KMo2O2(PO4)(P2O7) [C2/c]; r2SCAN+U; potassium electric field gradient (Vzz): -3.23 ×10²¹ V/m²; EFG asymmetry parameter η at the K site: 0.16; K NQCC (absolute value): 4.71 MHz; highest nuclear quadrupole resonance frequency of potassium: 2.37 MHz; molybdenum electric field gradient (Vzz): 8.67 ×10²¹ V/m²; EFG asymmetry parameter η at the Mo site: 0.14
Rb₃LaSm₂Te₆ [C2/m, monoclinic]; r2SCAN+rVV10; heat of formation: -1.7 eV per atom